Calculated properties

| compound | symmetry | system | functional | remark | overall reaction energy per atom removed [eV] |
|---|---|---|---|---|---|
| crystalline SnF4 | I4/mmm | etch reaction SnF4(s) + 4 HBr(g) → SnBr4(g) + 4 HF(g) | HSE06-D3(BJ)//r2SCAN+rVV10 | only r2SCAN+rVV10 has a lab check's verdict | -0.88 |
| crystalline LaF3 | P-3c1 | etch reaction LaF3(s) + 2 Hacnac(g) → LaF(acnac)2(g) + 2 HF(g) (acnac = 4-iminopent-2-en-2-olate) | ωB97M-V//r2SCAN+rVV10 | only r2SCAN+rVV10 has a lab check's verdict | 4.73 |
| fluorinated monoclinic HfO2(-111), with 18.3 F per nm² | - | reaction Hf* + 4 F* + NH3(g) → Hf vacancy + HfF3(NH2)(g) + HF(g) at a top Hf atom (originally bonded to 6 F; already out on the surface, 6.3 Å from its lattice site), in a rebuilt form of the surface, 1.31 nm² cell | HSE06-D3(BJ)//r2SCAN+rVV10 | r2SCAN+rVV10 missed its lab check on which materials etch; the surface has many rebuilt forms, and lower ones may exist; the surface is metastable, as it has a lower form | 3.57 |
| β-ZrF4(100) with one added ZrF4 unit | - | reaction Zr* + 4 F* + 3 iPrOH(g) → ZrF(OiPr)3(g) + 3 HF(g) at the added Zr atom (originally bonded to 6 F), 1.54 nm² cell | r2SCAN+rVV10 | this method missed its lab check on which materials etch | 3.30 |